First-principles data

formula  symmetry  system  theory  remark  result
Zr6CN  P-31c, trigonal  boron replacing nitrogen, substituted fraction x = 1/4  DFT (PBEsol)  -  density of states within about 0.4 eV of the Fermi level 0.954 states/eV per atom
Mg2ZrRh  P4mm  neutral Mg vacancy (12-fold site), 32-atom cell  MS0  -  density of states within about 0.4 eV of the Fermi level 0.640 states/eV per atom
HfSc2Mg  R-3m, rhombohedral  -  r²SCAN+rVV10  -  density of states within about 0.4 eV of the Fermi level 1.118 states/eV per atom
Al9Ni2Sr  P6/mmm, hexagonal  -  rMGGAC  doubtful: the run may have ended in a false, metastable or unconverged electronic or spin state  density of states within about 0.4 eV of the Fermi level 0.282 states/eV per atom
La9Al3O2  P-3m1  -  optPBE-vdW  -  density of states within about 0.4 eV of the Fermi level 0.999 states/eV per atom
HfZrBiSb  P-3m1  Ge substituting for Sb (next to 6 Zr), 1 in 8  hybrid DFT (HSE06)  -  density of states within about 0.4 eV of the Fermi level 0.309 states/eV per atom
Sn2Cu3Ni3  Pmmm, orthorhombic  cobalt replacing copper (next to 2 Cu, 6 Ni and 4 Sn), substituted fraction x = 1/12  SOGGA  -  density of states within about 0.4 eV of the Fermi level 0.578 states/eV per atom; spin polarisation near the Fermi level -3.58 %
Ga8Mg3Sr3  C2/m, monoclinic  tin replacing gallium (5-fold site), substituted fraction x = 1/16  DFT (LDA)  -  density of states within about 0.4 eV of the Fermi level 0.340 states/eV per atom
D0c AlPt3  -  arsenic replacing aluminum, substituted fraction x = 1/8  r²SCAN-L  -  density of states within about 0.4 eV of the Fermi level 0.507 states/eV per atom
V3Ti2ZrC6  P-1, triclinic  neutral vacancy on the titanium sublattice, 24-site supercell  MGGAC  -  density of states within about 0.4 eV of the Fermi level 0.295 states/eV per atom
HfTa2Nb3C6  P3m1  N substituting for C (site 5 of 6), 1 in 24  DFT (PBEsol)  -  density of states within about 0.4 eV of the Fermi level 0.308 states/eV per atom
TiHf5C3N3  P3m1, trigonal  boron replacing carbon (site 1 of 3), substituted fraction x = 1/9  DFT (r2SCAN)  -  density of states within about 0.4 eV of the Fermi level 0.221 states/eV per atom